crystal	system	functional	remark	minimum Al-Al bond length between adsorbate and surface [Å]	largest Al-C bond length inside the adsorbate [Å]	largest C-H bond length inside the adsorbate [Å]
Al(CH3)2 adsorbed on the Al-terminated (100) face of RuAl after preadsorption of 11.2 CO species per nm²	surface cell area 1.07 nm²	rev-vdW-DF2	the layer rearranges into a higher form than its reference, and a lower one may exist; an adsorbed state may be short-lived	3.16	1.97	1.10